First-principles data

- amorphous HfO2 (6.7 OH per nm²) after substitution of Cl for OH at 1.7 per nm², recoil ejection of Hf from the surface, kick along the outward normal to the Hf atom, which has 6 Hf-O and 1 Hf-Cl bonds to the surface and lies 3.57 Å below the highest atom, 1.19 nm² cell at 0 K, one trajectory after a recoil of 12.68 eV, the departing fragment being the kicked atoms with any ligands that hung on them, less any that have broken away: r2SCAN molecular dynamics (remark: may be off, as the trajectory didn't conserve energy well; a learned potential made the glass) rise of the departing fragment at 293.36 fs 3.51 Å, rise of the departing fragment at 351.57 fs 4.01 Å, rise of the departing fragment at 439.08 fs 4.50 Å, rise of the departing fragment at 550.73 fs 5.00 Å, rise of the departing fragment at 613.55 fs 5.51 Å